Calculated properties

compound & system & theory & remark & result \\
\hline
amorphous In-Ga-Zn-O (In:Ga:Zn = 2:2:1) & In atom (bonded to 6 O at 2.10 to 2.50 Å), melt-quench model no. 8, without defects & LAK on r²SCAN geometries & such values missed their lab check, which had only other elements; a learned potential made the glass & ¹¹⁵In nuclear quadrupole coupling constant (C_Q) 185 MHz \\
dissociation of adsorbed IrCl2 into adsorbed IrCl and Cl on the Al/Ir-terminated IrAl(110) surface & - & harmonic transition-state theory on rev-vdW-DF2 & this method missed its lab check on barriers; only an estimate, as no saddle converged & log10 k_f(200 °C) in s⁻¹ 9.5; log10 k_f(300 °C) in s⁻¹ 10.2; log10 k_f(400 °C) in s⁻¹ 10.6; 300 °C reverse rate constant per site at unit coverages, log10(k/s⁻¹) 9.3 \\
fourth transition state in the aqueous cleavage of the Si-O bond of Si(OSiH3)(OH)2-OSiH3 (a cluster model of SiO2) by water (helped by NH4⁺) & 3 further explicit waters, etchant at 1 mol/L, associative path; at this point: Si-O breaks & ωB97M-V/SMD//B3LYP-D4 & - & Wiberg bond index of the Si–O bond to the leaving group 0.24; q_IAO(central Si) 1.89 e; net atomic charge of the leaving O from IAO population analysis -0.86 e \\
reaction Ru(acac)* + O* → Ru* + CH3C(O)2CHC(CH3)O* on Ru(10-11) & acac: acetylacetonate & optB88-vdW//rev-vdW-DF2 & the same calculation in rev-vdW-DF2 missed its lab check; close to its periodic image, so may depend on the cell's size; the saddle is only one stage's, and another may be higher; the barrier may be too low, as DFT didn't follow the whole path; DFT didn't follow the whole path; the saddle is mainly another motion than the bond's breaking & activation energy relative to the separately adsorbed reactants 1.95 eV \\
amorphous-phase AlF3 & ligand transfer F* + Hhfac → hfac* + HF, which hands hfac to a top Al atom (originally bonded to 5 F), 1.39 nm² surface cell & HSE06-D3(BJ)//r²SCAN+rVV10 & not checked against measurements; one site of one small amorphous model; the product has a lower form & ΔE_rxn (separated reactants → separated products) 0.49 eV; desorption energy of the gaseous reaction product 0.44 eV \\
a free-standing (100) film of 6 cation layers cut from monoclinic (P21/c) HfO2 & with 2 × (O replaced by NH) on each face per 27 Å² cell & one-shot HSE06 on r²SCAN+rVV10 orbitals and geometries & not checked against measurements; sensitive to the arrangement of H; the k-mesh can miss a band edge & mean ionization potential (IP) of the top and bottom surfaces 6.42 eV; electron affinity averaged over both surfaces 1.45 eV; calculated band-gap energy (counting any surface states) 4.97 eV \\
W(CH3)5 on W(110) & - & rev-vdW-DF2 & some starts fell apart, so it may be short-lived & net QTAIM charge on the adsorbate -1.24 e; work-function difference between the surface with and without the adsorbate, one adsorbate per 1.14 nm² -0.49 eV; highest unscaled harmonic adsorbate frequency ω_max 2997 cm^-1 \\
freestanding (011)-oriented ZrO2 thin film 8 cation layers thick, cut from the ferroelectric orthorhombic Pca2_1 phase & uncapped clean surfaces, c-axis polar, sides named for the polarization inherited from the bulk on cutting & r²SCAN+rVV10 & not checked against measurements; the film left that phase as it relaxed, and what it became depends on the search & mean cation–anion bond length in cation layer 7 (numbered from the positively polarized face) 2.144 Å; mean cation–anion bond length in cation layer 8 (numbered from the positively polarized face) 2.117 Å \\